We ran DFT (r2SCAN) on tetragonal intermetallic RhZn₂In (space group I4/mmm) and found that its interband ε_2 at 3 eV is 17 and its interband ε_2 at 5 eV is 13.